Calculated properties

| formula | symmetry | system | functional | remark | result |
|---|---|---|---|---|---|
| IrCo6Ni | P-6m2, No. 187 | neutral Co vacancy (site 2 of 2), simulation box of 24 atoms | HSE06 hybrid DFT | doubtful: the run may have ended in a false, metastable or unconverged electronic or spin state | electronic DOS in a window of about ±0.4 eV centered on the Fermi energy 0.294 states/eV per atom; near-E_F spin polarization -26.69 %; cell spin magnetic moment 38.84 Bohr magnetons; maximum spin magnetic moment on a single atom 2.171 Bohr magnetons |
| YbPtGe | Pnma | - | HSE06 hybrid DFT | - | electronic DOS in a window of about ±0.4 eV centered on the Fermi energy 0.483 states/eV per atom |
| Zr2TiMoC4 | R3m, No. 160 | neutral Mo on the Ti site, simulation box of 32 atoms | BEEF-vdW | - | electronic DOS in a window of about ±0.4 eV centered on the Fermi energy 0.272 states/eV per atom |
| LaPtSi2 | C2/c, No. 15 | Ga atom occupying a Si lattice site (3-fold site), site fraction 1/16 | HSE06 hybrid DFT | - | electronic DOS in a window of about ±0.4 eV centered on the Fermi energy 0.308 states/eV per atom |
| MgRuO4 | Pnc2, No. 30 | - | r2SCAN meta-GGA | - | electronic DOS in a window of about ±0.4 eV centered on the Fermi energy 0.625 states/eV per atom |
| CaMg2Au2 | I4/mmm, No. 139 | Sr atom occupying a Ca lattice site, site fraction 1/5 | v2-sregTM | - | electronic DOS in a window of about ±0.4 eV centered on the Fermi energy 0.445 states/eV per atom |
| HfRu3C | Pm-3m, No. 221 | neutral C vacancy, simulation box of 40 atoms | r2SCAN meta-GGA | - | electronic DOS in a window of about ±0.4 eV centered on the Fermi energy 0.397 states/eV per atom |
| YRu6P4 | P-6m2, No. 187 | neutral Ru vacancy (12-fold site), simulation box of 33 atoms | HSEsol | doubtful: the average over energy may be far from the value at the Fermi level itself, and can even change the other way | electronic DOS in a window of about ±0.4 eV centered on the Fermi energy 0.340 states/eV per atom |